DFT results

With r2SCAN+rVV10, we obtain for Cs<sub>5</sub>AgBi<sub>2</sub> (R-3m) a convex hull distance ΔE<sub>hull</sub> of 0.0 meV/atom, an atomisation energy per atom of 2.01 eV/atom, a mass density of 5.29 g cm⁻³ and a formation energy with SOC of -0.485 eV/atom.